DFT results

With DFT (LDA), we obtain for the (100) surface of Cd5S3Se2 (space group I-4m2) (8.4 Å film) an electron affinity of 4.53 eV.
Calculations on ordered Ga0.2Al0.8P(1 0 0) (space group #44) (7.8 Å slab) with PBE+D3(BJ) yield an electron affinity of 4.22 eV.
With r2SCAN+D3(BJ)-ATM, we obtain for scheelite-type thorium germanate(0 0 1) (8.6 Å slab) an electron affinity of 2.50 eV.
With RPBE, we obtain for BaCa2As2(1 0 0) (space group #36) (9.3 Å slab) an electron affinity of 2.39 eV.
Calculations on ilmenite cadmium metastannate(0001) (15.0 Å slab) with DFT-PBE yield an electron affinity of 4.83 eV.
Calculations on the (100) surface of Li3AgCl3Br (space group I4mm) (5.2 Å film) with HSE06@PBE yield an electron affinity of 2.77 eV.
With PBE+D3(BJ), we obtain for ordered In0.6Al0.4As0.4Sb0.6(1 0 0) (space group #44) (4.4 Å slab) an electron affinity of 3.90 eV.
With LAK, we obtain for rock-salt cadmium sulphide(0 0 1) (space group #225) (8.1 Å slab) an electron affinity of 4.60 eV. When CdS (P63mc) is measured, the electron affinity is 4.5 eV (n-type).
With DFT-r2SCAN, we obtain for InGaAlAs3(11-20) (space group #156) (8.2 Å slab) an electron affinity of 3.96 eV.
Calculations on an atomically thin sheet of ordered Hf0.75Ti0.25Se2 (space group #12) (1L) with r2SCAN+SOC yield an electron affinity of 5.32 eV.
With DFT (LDA), we obtain for the (1 1 0) surface plane of orthorhombic tridymite (silica) (space group #20) (4.4 Å slab) an electron affinity of 3.30 eV. Measurements on SiO2 (amorphous) find an electron affinity of 0.9 eV (298 K).
Calculations on rock-salt potassium chloride(0 0 1) (15.6 Å slab) with DFT-HSE06 yield an electron affinity of 0.97 eV. Experimentally, KCl (Fm-3m) has an electron affinity of 0.4 eV.
Calculations on a (10-10) film of CdTe (about 12 Å thick, with Se for the outermost Te) with revTPSS yield an electron affinity of 4.14 eV.
With DFT (LDA), we obtain for an atomically thin sheet of ordered Si1.5Ge0.5CO2 (space group #5) (2L) (remark: doubtful) an electron affinity of 4.75 eV.
With PBE+D3(BJ), we obtain for an atomically thin sheet of Ga3Te2Se (space group #8) (1L) (remark: doubtful) an electron affinity of 3.47 eV.
Calculations on the (100) surface of SrCaTi2O6 (space group I-42m) (8.1 Å film) with DFT-PBEsol yield an electron affinity of 3.72 eV.
Calculations on ordered Hf0.5Zr0.5O2(1 0 0) (space group #59) (7.1 Å slab) with DFT-PBE yield an electron affinity of 2.41 eV.
With DFT (LDA), we obtain for the (11-20) surface of Y3In2N5 (space group R-3m) (3.4 Å film) an electron affinity of 3.43 eV.
With r2SCAN+D3(BJ), we obtain for a sheet of BiSbTe3 (space group P2/m) (2 layers) an electron affinity of 4.32 eV.
With DFT-PBEsol, we obtain for the (1 1 0) surface plane of argutite (germania) (12.5 Å slab) an electron affinity of 6.39 eV.
Calculations on 4H-germanium(10-10) (space group #194) (H-passivated thin film, t = 6.9 Å) with DFT-r2SCAN yield an electron affinity of 3.38 eV.
Calculations on CdHgZnTe3(0 1 0) (space group #44) (6.7 Å slab) with DFT (LDA) yield an electron affinity of 3.97 eV.
Calculations on Pb3SeTe2(10-10) (space group #164) (15.5 Å slab) with HSEsol yield an electron affinity of 4.02 eV.
Calculations on Cs3BrI2(1 0 0) (space group #65) (12.6 Å slab) with DFT-PBEsol yield an electron affinity of 1.45 eV.